Calculated properties

1. Si(100)-(2×1), with one NH2 and one H on each dimer, and every NH2 on the same side of the row, surface Si atom (bonded to 3 Si, and to F of the adsorbate; 2.9 Å below the adsorbate-free surface's top heavy atom; one of 2 alike) beside reacted ClF3 (split into Cl (on Si) and 3 × F (on Si)), coverage 0.85 per nm²: r2SCAN+rVV10 (remark: other products may be lower) minimum bond distance r_min(Si–Si) 2.33 Å, maximum Si–Si bond length 2.39 Å, Si–F bond length to the adsorbate 1.62 Å